## Al(CH3)3 on acac-precovered Rh(111) (1.3 acac/nm²), 1.57 nm² cell, acac: acetylacetonate
RPBE//rev-vdW-DF2 results
remark: the same calculation in rev-vdW-DF2 missed its lab check on clean surfaces; the clean surface's cell may differ in width
change in adsorption energy from the clean surface (positive if weaker): 0.26 eV

## HI adsorbed on Ru(0001) precovered with 1,5-cyclooctadiene at 1.3 molecules per nm², 1.59 nm² cell, cod: 1,5-cyclooctadiene
r²SCAN+rVV10//rev-vdW-DF2 results
remark: the same calculation in rev-vdW-DF2 missed its lab check on clean surfaces; an adsorbed state may be short-lived; the clean surface's cell may differ in width
change in adsorption energy from the clean surface (positive if weaker): 0.03 eV

## SiH3SiH2SiH2 on Si-precovered (14.4 Si/nm²) Ru/Si-terminated CsCl-type RuSi(110), simulation cell of 0.97 nm² in the surface plane
RPBE//rev-vdW-DF2 results
remark: the same calculation in rev-vdW-DF2 missed its lab check on clean surfaces; the surface itself rearranges; an adsorbate has partly split
change in adsorption energy from the clean surface (positive if weaker): 2.16 eV

## Co(acac)2 adsorbed on Si-terminated CoSi2(111) precovered with 4.7 I per nm², 1.49 nm² cell, acac: acetylacetonate
RPBE//rev-vdW-DF2 results
remark: the same calculation in rev-vdW-DF2 missed its lab check on clean surfaces; it binds differently on the clean surface
change in adsorption energy from the clean surface (positive if weaker): -0.14 eV

## Si2Cl6 on the Si-terminated (110) surface of Mo3Si precovered with 14.8 O/nm², simulation cell of 1.35 nm² in the surface plane
RPBE//rev-vdW-DF2 results
remark: the same calculation in rev-vdW-DF2 missed its lab check on clean surfaces; the surface itself rearranges; the layer rearranges into a lower form than its reference; the layer has a lower arrangement that the search missed; it binds differently on the clean surface
change in adsorption energy from the clean surface (positive if weaker): -0.71 eV

## Mo((CH3)3CN)2(N(CH3)2)2 adsorbed on Si-terminated tetragonal MoSi2(112) precovered with 3.6 I per nm², simulation cell of 1.65 nm² in the surface plane
optB88-vdW//rev-vdW-DF2 results
remark: the same calculation in rev-vdW-DF2 missed its lab check on clean surfaces; it binds differently on the clean surface
change in adsorption energy from the clean surface (positive if weaker): 0.40 eV

## WO2Cl2 adsorbed at 4.8 CH3 nm⁻² precoverage on the Si-terminated tetragonal WSi2(112) surface, simulation cell of 1.24 nm² in the surface plane
r²SCAN+rVV10//rev-vdW-DF2 results
remark: the same calculation in rev-vdW-DF2 missed its lab check on clean surfaces; the surface itself rearranges; the layer rearranges into a higher form than its reference, and a lower one may exist; it may split as it lands
change in adsorption energy from the clean surface (positive if weaker): 1.88 eV

## SiH3N(CH3)2 adsorbed on Si-terminated C54-TiSi2(111) precovered with 3.7 N(CH3)2 per nm², 1.36 nm² cell
RPBE//rev-vdW-DF2 results
remark: the same calculation in rev-vdW-DF2 missed its lab check on clean surfaces; an adsorbed state may be short-lived; it may split as it lands; it binds differently on the clean surface
change in adsorption energy from the clean surface (positive if weaker): 0.28 eV

## Ta(CH3)3Cl2 adsorbed on the CH3-precovered Si-terminated TaSi2(10-12) surface (6.5 CH3/nm²), simulation cell of 1.53 nm² in the surface plane
RPBE//rev-vdW-DF2 results
remark: the same calculation in rev-vdW-DF2 missed its lab check on clean surfaces; the surface itself rearranges; it binds differently on the clean surface
change in adsorption energy from the clean surface (positive if weaker): -0.49 eV

## SiI3 on Co/Si-terminated CoSi(100) in the presence of preadsorbed oxygen (7.7 × 10¹⁴ atoms/cm²), simulation cell of 1.17 nm² in the surface plane
rev-vdW-DF2 results
remark: this method missed its lab check on clean surfaces; the surface itself rearranges; the layer rearranges into a lower form than its reference; an adsorbed state may be short-lived; the layer has a lower arrangement that the search missed
change in adsorption energy from the clean surface (positive if weaker): 0.46 eV

## Mo(CO)6 adsorbed on Mo(321) precovered with 10.8 H per nm², 1.67 nm² cell
r²SCAN+rVV10//rev-vdW-DF2 results
remark: the same calculation in rev-vdW-DF2 missed its lab check on clean surfaces; it may split as it lands; an adsorbed state may be short-lived
change in adsorption energy from the clean surface (positive if weaker): 1.81 eV

## Si2H6 adsorbed on Si-terminated MnP-type RhSi(011) (axes b < a < c) precovered with 4.4 PF3 per nm², simulation cell of 1.58 nm² in the surface plane
optB88-vdW//rev-vdW-DF2 results
remark: the same calculation in rev-vdW-DF2 missed its lab check on clean surfaces; an adsorbed state may be short-lived; it binds differently on the clean surface
change in adsorption energy from the clean surface (positive if weaker): 0.27 eV

## SiH2I adsorbed on Si-terminated IrSi(011) (axes b < a < c) precovered with 7.6 Si per nm², 1.57 nm² cell
optB88-vdW//rev-vdW-DF2 results
remark: the same calculation in rev-vdW-DF2 missed its lab check on clean surfaces; an adsorbed state may be short-lived
change in adsorption energy from the clean surface (positive if weaker): 0.80 eV

## Sc(Me-amd)Cp2 adsorbed on Al/Sc-terminated Al3Sc(111) precovered with 2.0 Me-amd per nm², 2.03 nm² cell, Me-amd: N,N'-dimethylacetamidinate
rev-vdW-DF2 results
remark: this method missed its lab check on clean surfaces; it binds differently on the clean surface
change in adsorption energy from the clean surface (positive if weaker): 0.42 eV

## AlH(CH3)2 adsorbed on Al/Ni-terminated NiAl(110) precovered with 2.4 (Cp) per nm², 1.64 nm² cell
RPBE//rev-vdW-DF2 results
remark: the same calculation in rev-vdW-DF2 missed its lab check on clean surfaces; the layer rearranges into a higher form than its reference, and a lower one may exist; the search may have missed a lower arrangement of the layer; the clean surface's cell may differ in width
change in adsorption energy from the clean surface (positive if weaker): 0.49 eV

## NH2NH adsorbed on Ir(211) precovered with 1.6 hfac per nm², 1.82 nm² cell, hfac: hexafluoroacetylacetonate
optB88-vdW//rev-vdW-DF2 results
remark: the same calculation in rev-vdW-DF2 missed its lab check on clean surfaces; the clean surface's cell may differ in width
change in adsorption energy from the clean surface (positive if weaker): -0.19 eV